DFT results

At the r2SCAN level, MgCuGa (space group Imma) shows a K_0 of 89 GPa.
According to r2SCAN, Fe2CoGe (space group P4/nmm) has a K_0 of 176 GPa.
At the r2SCAN+rVV10 level, HgCdO2 (space group C2/m) shows a K_0 of 70 GPa.
At the PBE level, Sc3Ni2Si3 (space group Cmcm) shows a K_0 of 123 GPa.